DFT results

Crystal, Space group, Case, Functional, Remark, Result
Fe2PtPd, #123, -, r2SCAN+rVV10, -, electronic DOS in a window of about ±0.2 eV centered on the Fermi energy 0.617 states/eV per atom; mean Fermi velocity ⟨vF⟩ 4.694 10⁵ m/s; spin polarization near EF -60.65 %; maximum site-projected spin moment 3.239 μB
Co4AlIn2Ge, #47, -, r²SCAN, -, atomic volume 13.4 Å3/atom
In2Al2As3Bi, Pmm2, -, r2SCAN+SOC, doubtful: the gap is so narrow that the bands may be crossed or inverted, computed smallest valence-to-conduction band gap at the same k-point 0.055 eV
Co2FeSi, #225, -3.6% [001] uniaxial strain, HSE06, -, atomic volume 10.9 Å3/atom
silicon, #206, -1.5% [001] uniaxial strain, r²SCAN, -, frequency of the lowest Γ-point optical mode (negative values denote imaginary frequencies) 174.0 1/cm
ordered SnS0.25Se0.75, #166, "uniaxially strained by -3.6% along [1-100], zero transverse strain", PET-OMAD-S (machine-learned potential), -, "E(ε) − E(0) 9.096 meV atom⁻¹; σ (uniaxial, tension positive) -3.280 GPa"
ordered Sr2AsCl0.5Br0.5, #10, -, r²SCAN, -, a 7.718 Å; unit-cell parameter b 4.534 Å; c-axis lattice parameter 7.853 Å; mass density 3.955 g/cm^3; mean nearest-neighbour distance 3.120 Å; conventional unit-cell parameter β 109.8 °
GaAl2B2N5, #44, -, DSH, -, computed smallest valence-to-conduction band gap at the same k-point 4.847 eV
ordered PbSi1.5Ge0.5C2, #119, -, MACE-MPA-0 (machine-learned potential), doubtful: it relaxed to a cell whose proportions differ from the given one's by over 8%, frequency of the lowest Γ-point optical mode (negative values denote imaginary frequencies) 46.47 1/cm
NaScCdF6, #143, -, RPA@r2SCAN, -, E_form -3.28 eV per atom
Ni3ZnAl2, #123, -, PBEsol, -, bulk modulus 172 GPa
Zr3Bi, #194, -, PET-OMat-S (machine-learned potential), -, atomic volume 23.1 Å3/atom
GeAsSe, #52, +0.75% [010] uniaxial strain, rVV10, -, frequency of the lowest Γ-point optical mode (negative values denote imaginary frequencies) 24.15 1/cm
Ti2Mo2Cu, #139, -, PBEsol, -, atomic volume 14.8 Å3/atom
CsCl-type AuMg, -, -, r2SCAN+SOC, -, electronic DOS in a window of about ±0.2 eV centered on the Fermi energy 0.273 states/eV per atom; mean Fermi velocity ⟨vF⟩ 13.50 10⁵ m/s
Ga5N2As3, #44, -, HSE06, -, E_form -0.24 eV per atom
InAl3P3Sb, Pmm2, "+3% biaxial strain in the (001) plane, other dimensions held", PBEsol, -, frequency of the lowest Γ-point optical mode (negative values denote imaginary frequencies) 63.83 1/cm
silicon diselenide, #122, under biaxial strain of +2.4% in the (001) plane, PET-OMat-S (machine-learned potential), -, orientation-averaged phonon thermal conductivity at room temperature 6.258 W/mK; lattice thermal conductivity perpendicular to the c axis at room temperature 6.380 W/mK; c-axis lattice thermal conductivity at room temperature 6.012 W/mK; orientation-averaged phonon thermal conductivity at room temperature for isotopically pure material 6.515 W/mK
YScSe2, #123, -, HISS+SOC, -, atomic volume 22.0 Å3/atom
Ti2TaMoNb2C6, #5, under biaxial strain of -1.5% in the (001) plane, HSE06, -, atomic volume 10.3 Å3/atom
Na3Sr3AsSb2, P-62m, at 4.5 GPa, PET-OMat-S (machine-learned potential), -, frequency of the lowest Γ-point optical mode (negative values denote imaginary frequencies) 91.80 1/cm
Sc3Ni2Cd, P4/mmm, -, BLYP, -, atomic volume 18.4 Å3/atom
Bi2Sb4O8Te, #2, -, HSE06, -, computed band gap 2.29 eV
Heusler ScCu2Al, -, -, optB88-vdW, -, E_form -0.45 eV per atom